DFT results

Task: estimate the LDA result for ordered NbAs₀.₂₅P₀.₇₅ in Pmm2 (remark: doubtful: it includes the strain energy of another functional's geometry).
Answer: energy of formation -1.02 eV per atom